{"formula": "Ba2YSb2", "sg": "Ibam", "xc": "r2SCAN+rVV10", "EFG Vzz (Ba) [×10²¹ V/m²]": -5.96, "Ba-site field-gradient asymmetry parameter": 0.66, "magnitude of the Ba quadrupole coupling constant [MHz]": 34.0, "Ba NQR frequency ν_NQR (highest line) [MHz]": 18.2, "EFG Vzz (Y) [×10²¹ V/m²]": -7.25, "Y-site field-gradient asymmetry parameter": 0.88}
{"formula": "BaZn2O3", "sg": "Immm", "xc": "r²SCAN", "EFG Vzz (Ba) [×10²¹ V/m²]": 7.44, "Ba-site field-gradient asymmetry parameter": 0.31, "magnitude of the Ba quadrupole coupling constant [MHz]": 42.4, "Ba NQR frequency ν_NQR (highest line) [MHz]": 21.6, "EFG Vzz (Zn) [×10²¹ V/m²]": 1.45, "Zn-site field-gradient asymmetry parameter": 0.04}
{"formula": "BaNbF7", "sg": "P2_1/m", "xc": "r²SCAN", "EFG Vzz (Ba) [×10²¹ V/m²]": 3.37, "Ba-site field-gradient asymmetry parameter": 0.77, "magnitude of the Ba quadrupole coupling constant [MHz]": 19.2, "Ba NQR frequency ν_NQR (highest line) [MHz]": 10.5, "EFG Vzz (Nb) [×10²¹ V/m²]": -3.41, "Nb-site field-gradient asymmetry parameter": 0.26}
{"formula": "FeCuP", "sg": "P4/nmm", "xc": "r²SCAN", "EFG Vzz (P) [×10²¹ V/m²]": -3.05, "P-site field-gradient asymmetry parameter": 0.47}
{"formula": "SrCa2Al4", "sg": "Immm", "xc": "r²SCAN", "EFG Vzz (Sr) [×10²¹ V/m²]": 1.14, "Sr-site field-gradient asymmetry parameter": 0.72, "magnitude of the Sr quadrupole coupling constant [MHz]": 8.42, "Sr NQR frequency ν_NQR (highest line) [MHz]": 1.34, "EFG Vzz (Ca) [×10²¹ V/m²]": -0.95, "Ca-site field-gradient asymmetry parameter": 0.78}
{"formula": "Tl2ThU3O12", "sg": "R-3m", "xc": "r²SCAN", "EFG Vzz (U) [×10²¹ V/m²]": -25.4, "U-site field-gradient asymmetry parameter": 0.13}
{"formula": "Hf2NiPt", "sg": "Amm2", "xc": "r²SCAN", "EFG Vzz (Ni) [×10²¹ V/m²]": 4.54, "Ni-site field-gradient asymmetry parameter": 0.78, "magnitude of the Ni quadrupole coupling constant [MHz]": 17.8, "Ni NQR frequency ν_NQR (highest line) [MHz]": 9.75}
{"formula": "Sr2Ni3RhSb4", "sg": "P-4m2", "xc": "r²SCAN", "EFG Vzz (Sr) [×10²¹ V/m²]": -0.67, "Sr-site field-gradient asymmetry parameter": 0.29, "magnitude of the Sr quadrupole coupling constant [MHz]": 4.95, "Sr NQR frequency ν_NQR (highest line) [MHz]": 0.819, "EFG Vzz (Rh) [×10²¹ V/m²]": 0.51, "Rh-site field-gradient asymmetry parameter": 0.00}
{"formula": "NaTaSiO5", "sg": "C2/c", "xc": "r²SCAN", "EFG Vzz (Na) [×10²¹ V/m²]": -1.55, "Na-site field-gradient asymmetry parameter": 0.93, "magnitude of the Na quadrupole coupling constant [MHz]": 3.89, "Na NQR frequency ν_NQR (highest line) [MHz]": 2.21, "EFG Vzz (Ta) [×10²¹ V/m²]": -21.7, "Ta-site field-gradient asymmetry parameter": 0.71}
{"formula": "TlPb2YBr8", "sg": "P2/m", "xc": "r2SCAN+rVV10", "EFG Vzz (Tl) [×10²¹ V/m²]": 5.24, "Tl-site field-gradient asymmetry parameter": 0.48, "EFG Vzz (Pb) [×10²¹ V/m²]": -8.83, "Pb-site field-gradient asymmetry parameter": 0.52, "EFG Vzz (Y) [×10²¹ V/m²]": 1.74, "Y-site field-gradient asymmetry parameter": 0.53}
{"formula": "Nd3Co3Ga", "sg": "Cmcm", "xc": "r²SCAN", "EFG Vzz (Ga) [×10²¹ V/m²]": -5.59, "Ga-site field-gradient asymmetry parameter": 0.96, "magnitude of the Ga quadrupole coupling constant [MHz]": 23.1, "Ga NQR frequency ν_NQR (highest line) [MHz]": 13.2}
{"formula": "Y4ZrP5", "sg": "I4/mmm", "xc": "r²SCAN", "EFG Vzz (Zr) [×10²¹ V/m²]": -7.48, "Zr-site field-gradient asymmetry parameter": 0.00, "magnitude of the Zr quadrupole coupling constant [MHz]": 31.8, "Zr NQR frequency ν_NQR (highest line) [MHz]": 9.55}